{"compound": "tetragonal (P42/nmc) Hf0.5Zr0.5O2 with Ga on 6.25% of the cation sites and F on 3.12% of the anion sites", "system": "stress-free, one quasi-random Hf15Zr15Ga2O62F2 cell", "method": "r²SCAN+rVV10", "remark": "the tetragonal cell is distorted, and is tetragonal only on average", "mass density ρ [g/cc]": 8.114}